{"formula": "the gas-phase ligand exchange InHF2 + SiH4 → InH2F + SiH3F", "xc": "r2SCAN-D4//ωB97X-D3(BJ)", "remark": "not checked against measurements", "heat of reaction ΔH at 298 K [kJ/mol]": -65.2}
{"formula": "homogeneous gas reaction in which BCl2CH2CH3 and Zn(C2H5)2 swap ligands to yield BCl(CH2CH3)2 and Zn(C2H5)Cl", "xc": "r2SCAN-D4//ωB97X-D3(BJ)", "remark": "not checked against measurements", "heat of reaction ΔH at 298 K [kJ/mol]": -92.3}
{"formula": "gas-phase reaction Co(tmeda)Cl2 + NH2 → Co(CH3N(CH2)CH2CH2N(CH3)CH3)Cl2 + NH3", "case": "tmeda: tetramethylethylenediamine", "xc": "r2SCAN-D4//ωB97X-D3(BJ)", "remark": "the same calculation in ωB97M-V missed its lab check on transition metals' reaction enthalpies; spin-contaminated", "heat of reaction ΔH at 298 K [kJ/mol]": -118.3}
{"formula": "the gas-phase protolysis Pt(CH3)2(CO)2 + HBr → Pt(CH3)Br(CO)2 + CH4", "xc": "ωB97M-V//ωB97X-D3(BJ)", "remark": "this method missed its lab check on transition metals' reaction enthalpies", "heat of reaction ΔH at 298 K [kJ/mol]": -119.8, "reaction free energy ΔG at 100 °C and 1 bar [kJ/mol]": -116.0, "reaction free energy ΔG at 200 °C and 1 bar [kJ/mol]": -114.7, "reaction free energy ΔG at 300 °C and 1 bar [kJ/mol]": -113.3, "reaction free energy ΔG at 400 °C and 1 bar [kJ/mol]": -111.7}
{"formula": "gas-phase OA reaction Rh(C2H4)(acac) + CH4 ⟶ RhH(C2H4)(acac)(CH3)", "case": "acac: acetylacetonate", "xc": "PW6B95-D3(BJ)//ωB97X-D3(BJ)", "remark": "the same calculation in ωB97M-V missed its lab check on transition metals' reaction enthalpies", "heat of reaction ΔH at 298 K [kJ/mol]": 1.8}
{"formula": "gas-phase abstraction Ta(N(CH3)2)5 + CH3 → Ta(CH3NCH2)(N(CH3)2)4 + CH4", "xc": "PBE0-D3(BJ)//ωB97X-D3(BJ)", "remark": "the same calculation in ωB97M-V missed its lab check on transition metals' reaction enthalpies", "heat of reaction ΔH at 298 K [kJ/mol]": -76.7}